Computed values

| formula | system | theory | remark | result |
|---|---|---|---|---|
| CH$_3$CC(ads) → CH$_2$CC(ads) + H(ads) on IrAl(110) with mixed Al/Ir termination | - | RPBE//rev-vdW-DF2 | not checked against measurements | reaction energy (each species adsorbed separately) 0.24 eV |
| removal of GeH$_3$ from gaseous B(GeH$_3$)Cl$_2$ to leave BCl$_2$ | - | CCSD(T)//ωB97X-D3(BJ) | not checked against measurements | bond dissociation energy at 0 K 3.48 eV |
| gaseous Rh(MeCp)(C4H6) | name: (butadiene)(methylcyclopentadienyl)rhodium | ωB97M-V//ωB97X-D3(BJ) | - | C 2p share of the orbital emptied by vertical ionization 60 %; Rh 4d share of the orbital emptied by vertical ionization 34 %; root-mean-square radius of the orbital emptied by vertical ionization 2.0 Å |
| low-cristobalite SiO$_2$(101) with 4.9 F per nm² | ligand transfer F* + In(CH3)3 → CH3* + InF(CH3)2, which hands CH3 to a top Si atom (originally bonded to 3 O and 1 F), 1.63 nm² surface cell | transition-state theory on r²SCAN+rVV10 | this method missed its lab check on barriers | log10 of the rate of crossing the barrier in s⁻¹ (from the gas at 1 Torr, per free site, 150 °C) -6.1; log10 of the rate of crossing the barrier in s⁻¹ (from the gas at 1 Torr, per free site, 250 °C) -5.1; log10 of the rate of crossing the barrier in s⁻¹ (from the gas at 1 Torr, per free site, 350 °C) -4.4; log10 of the rate constant of crossing the barrier in s⁻¹ (from the adsorbed state, 150 °C) 0.6; log10 of the rate constant of crossing the barrier in s⁻¹ (from the adsorbed state, 250 °C) 2.6; log10 of the rate constant of crossing the barrier in s⁻¹ (from the adsorbed state, 350 °C) 3.9 |
| bromine-passivated (2×1) reconstruction of the silicon (001) surface, outside the reaction site | reaction BH3(g) → BH2* + H* (dissociative adsorption) at the two atoms of one dimer (bare Si and bare Si), 2.36 nm² surface cell | HSE06-D3(BJ)//r²SCAN+rVV10 with a CCSD(T) cluster correction | not checked against measurements | reaction energy (from the separated reactants to the product) -2.14 eV |
| Ti at the Σ13 (31-40)[0001] symmetric tilt grain boundary in hcp Ru | one solute atom per 0.83 nm² | r2SCAN | not checked against measurements; the host has moments that may be an artifact | free-surface segregation energy from a substitutional site in bulk Ru (negative if bound) (solute at its most stable site on either fracture surface) -0.81 eV |
| amorphous WO$_3$ with an OH density of 4.1 nm⁻², as a model of native W oxide | reaction O-H* + HfCpCl3 → O-Hf(C5H5)Cl2* + HCl (HfCpCl3 = trichloro(cyclopentadienyl)hafnium), 1.46 nm² periodic slab, gas held at 10 Pa | transition-state theory on rev-vdW-DF2//r²SCAN+rVV10 | this method missed its lab check on sticking probabilities; a lower path may exist; one patch of a glass that a learned potential made | log10 of the net rate per site in s⁻¹, ignoring competing reactions (150 °C) 2.5; log10 of the net rate per site in s⁻¹, ignoring competing reactions (250 °C) 1.4; log10 of the net rate per site in s⁻¹, ignoring competing reactions (350 °C) 0.8; log10 of the net rate per site in s⁻¹, ignoring competing reactions (450 °C) 0.3 |
| amorphous In-Ga-Zn oxide (In:Ga:Zn = 3:1:2) | O atom (bonded to 2 In, 1 Ga and 1 Zn; 2.93 Å from the defect) at an O vacancy (charge +2; the missing O was bonded to 2 In and 1 Zn; nearest metals Zn at 2.0 Å, In at 2.3 Å, In at 2.6 Å, Ga at 3.2 Å and Zn at 3.3 Å) | HSE06 on r²SCAN geometries | such values missed their lab check; a learned potential made the glass; the sign means little, as η is near 1 | quadrupole coupling C_Q of ¹⁷O 2.45 MHz |